Simulation summary

Crystal	Symmetry	Case	Method	Formation energy [eV per atom]	observed
AsTeSe	#1	-	optB86b-vdW	0.01	-
PtSi2P4	#10	-	r2SCAN+rVV10	-0.39	-
LaScGe2	#62	nonmagnetic calculation	DFT (r2SCAN)	-0.87	-
Ru4B	#194	-	DFT (r2SCAN)	-0.08	-
Sc2Si	#129	-	DFT (r2SCAN)	-0.65	-
Au2AgGa	#26	-	DFT (r2SCAN)	-0.13	-
Co2NbSi	#36	-	DFT (r2SCAN)	-0.38	-
indium bismuthide (InBi)	#129	-	DFT (r2SCAN)	-0.03	-
RhSiSe3Cl	P21/m	-	r2SCAN+rVV10	-0.68	-
rhombohedral LaAlO3	R-3c	-	hybrid DFT (HSE06)	-3.44	formation enthalpy -3588 kJ/mol for La2Al2O6 (298 K)
Fe2NiSb2	#187	-	DFT (r2SCAN)	0.08	-
Mn3Fe2Pt3	#166	-	DFT (r2SCAN)	-0.26	-
In2MoO3	P-1	-	DFT (r2SCAN)	-1.51	-
Cu3GaO6	#12	-	DFT (r2SCAN)	-0.81	-
tungsten ditelluride (WTe2)	#157	-	r2SCAN+rVV10	0.01	WTe2 (Pmn21): formation enthalpy -38 kJ/mol, or -0.131 eV/atom (single crystal, 298.15 K, fluorine combustion calorimetry)
Fe3GaSn2	#191	-	DFT (r2SCAN)	0.00	-